Simulation summary

Calculations on one Ti adatom on unsupported puckered single-layer SnSe with rev-vdW-DF2 (remark: the same atoms are lower as another defect; an unsure charge correction; such values missed their lab check) yield a (+2/+1) thermodynamic transition level above the valence band edge of -0.01 eV, a (+2/+1) thermodynamic transition level below the conduction band edge of 1.03 eV and a CTL (+2/+1) w.r.t. vacuum of -4.55 eV.

With r2SCAN, we obtain for Al on Y's site next to interstitial O in cubic Y2O3 in Ia-3 (in its lowest form at each charge) (remark: not checked against measurements) a (+2/0) thermodynamic transition level above the valence band edge of 0.16 eV, a pressure coefficient of ε(+2/0) − E_V of -11 meV/GPa and a pressure coefficient of E_C − ε(+2/0) of 38 meV/GPa.

With DD-r2SCAN, we obtain for the In–In complex (In_Si–In_Si) in Si (ground-state configuration in each charge state) a (0/-1) thermodynamic transition level above the valence band edge of 0.74 eV, a pressure coefficient of ε(0/-1) − E_V of -2 meV/GPa and a pressure coefficient of E_C − ε(0/-1) of -15 meV/GPa.

With HSEsol, we obtain for Mg on Al's site next to Zr on Al's site in α-Al2O3 in R-3c (in its lowest form at each charge) (remark: not checked against measurements) a (0/-1) thermodynamic transition level above the valence band edge of 6.65 eV, a pressure coefficient of ε(0/-1) − E_V of 14 meV/GPa and a pressure coefficient of E_C − ε(0/-1) of 35 meV/GPa.

With r2SCAN, we obtain for the H–Sn complex (H_i–Sn_Zn) in ZnO (net magnetization 0 μB (q = +3), 1 μB (q = +2), metastable geometry for q = +3) (remark: one charge is never the lowest (negative U); the pair isn't bound at some charges; this method missed its lab check) a (+3/+2) thermodynamic transition level above the valence band edge of 0.70 eV and a (+3/+2) thermodynamic transition level below the conduction band edge of 0.56 eV.

Calculations on Ir on Zn's site in MgZnO2 in Pmc21 (an ordered alloy) with HSE06 (remark: spin-orbit coupling matters here, and is left out; less sure for a partly filled d or f shell; the host's gap may be too narrow) yield a (+3/+2) thermodynamic transition level above the valence band edge of 0.69 eV, a (+3/+2) thermodynamic transition level below the conduction band edge of 3.18 eV, a (+2/+1) thermodynamic transition level above the valence band edge of 1.70 eV, a (+2/+1) thermodynamic transition level below the conduction band edge of 2.16 eV, a (+1/0) thermodynamic transition level above the valence band edge of 2.90 eV and a (+1/0) thermodynamic transition level below the conduction band edge of 0.96 eV.

Calculations on a Pt interstitial defect in GaP with r2SCAN with HSE06 band edges (remark: a lower state may be missing; spin-orbit coupling matters here, and is left out; less sure for a partly filled d or f shell) yield a (+1/0) thermodynamic transition level above the valence band edge of 0.45 eV and a (+1/0) thermodynamic transition level below the conduction band edge of 1.81 eV.

Calculations on Si on Al's site next to a vacancy of Al in wurtzite AlN in P63mc (net spin 3 μB at charge +1 and 2 μB at charge 0) with HSE06 (remark: the spin is unsure) yield a (+1/0) thermodynamic transition level above the valence band edge of 1.34 eV and a (+1/0) thermodynamic transition level below the conduction band edge of 4.26 eV.

With dielectric-dependent range-separated hybrid r2SCAN, we obtain for Si on S's site in free-standing monolayer 1T-PtS2 (remark: the same atoms are lower as another defect; such values missed their lab check) a (+1/0) thermodynamic transition level above the valence band edge of 0.40 eV, a (+1/0) thermodynamic transition level below the conduction band edge of 2.76 eV, a CTL (+1/0) w.r.t. vacuum of -6.86 eV, a (0/-1) thermodynamic transition level above the valence band edge of 2.19 eV, a (0/-1) thermodynamic transition level below the conduction band edge of 0.97 eV and a CTL (0/-1) w.r.t. vacuum of -5.07 eV.

Calculations on the Cu–C complex (Cu_i–C_O) in low quartz (SiO2) (net magnetization 1 μB (q = 0), 0 μB (q = -1), metastable geometry for q = -1) with HISS (remark: this method missed its lab check) yield a (0/-1) thermodynamic transition level above the valence band edge of 6.40 eV and a (0/-1) thermodynamic transition level below the conduction band edge of 2.57 eV.

Calculations on the O–C complex (O_i–C_i) in 4H-SiC in P6_3mc (N↑ − N↓ equivalent to 0 μB at q = +2 and 1 μB at q = +1) with HISS (remark: this method missed its lab check) yield a (+2/+1) thermodynamic transition level above the valence band edge of 1.31 eV and a (+2/+1) thermodynamic transition level below the conduction band edge of 2.37 eV.

Calculations on the Be–Fe complex (Be_i–Fe_Ga) in GaN (ground-state configuration in each charge state) with DD-r2SCAN (remark: not checked against measurements) yield a (+1/0) thermodynamic transition level above the valence band edge of 3.35 eV, a pressure coefficient of ε(+1/0) − E_V of 21 meV/GPa and a pressure coefficient of E_C − ε(+1/0) of 17 meV/GPa.

Calculations on Ir_i in amorphous Ta2O5 (most stable site in each amorphous cell, cell-averaged) with PBEsol on r2SCAN geometries (remark: not checked against measurements; a learned potential made the glass) yield a (+3/+1) thermodynamic transition level above the valence band edge of 1.68 eV and a (+1/-1) thermodynamic transition level above the valence band edge of 2.38 eV.

Calculations on N on O's site next to a vacancy of In in bixbyite In2O3 in Ia-3 (on the In site with 6 O neighbours at a mean 2.19 Å, net spin 1 μB at charge +3 and 0 μB at charge +2) with HSE06 (remark: it has rearranged away from the named sites; one charge is never the lowest (negative U); the same atoms are lower as another defect; the host itself traps this carrier about as well) yield a (+3/+2) thermodynamic transition level above the valence band edge of 0.26 eV and a (+3/+2) thermodynamic transition level below the conduction band edge of 2.34 eV.

With r2SCAN+rVV10 with spin–orbit coupling, we obtain for Pt on S's site in free-standing monolayer 1T-HfS2 (remark: the same atoms are lower as another defect; an unsure charge correction; such values missed their lab check) a (+2/0) thermodynamic transition level above the valence band edge of -0.32 eV, a (+2/0) thermodynamic transition level below the conduction band edge of 1.88 eV and a CTL (+2/0) w.r.t. vacuum of -6.96 eV.

With HSE06, we obtain for the H–W complex (H_i–W_Hf) in m-HfO2 (net magnetization 2 μB (q = +1), 1 μB (q = 0), metastable geometry for q = +1) a (+1/0) thermodynamic transition level above the valence band edge of 3.44 eV and a (+1/0) thermodynamic transition level below the conduction band edge of 2.28 eV.

Calculations on a N vacancy defect in h-BN in P6_3/mmc (N↑ − N↓ equivalent to 1 μB at q = 0 and 0 μB at q = -1) with DD-r2SCAN yield a (0/-1) thermodynamic transition level above the valence band edge of 5.10 eV and a (0/-1) thermodynamic transition level below the conduction band edge of 1.64 eV.

With HSE06, we obtain for substitutional F on the Te site in CdTe (ground-state configuration in each charge state) (remark: not checked against measurements) a (+1/-1) thermodynamic transition level above the valence band edge of 1.47 eV, a pressure coefficient of ε(+1/-1) − E_V of -125 meV/GPa and a pressure coefficient of E_C − ε(+1/-1) of 211 meV/GPa.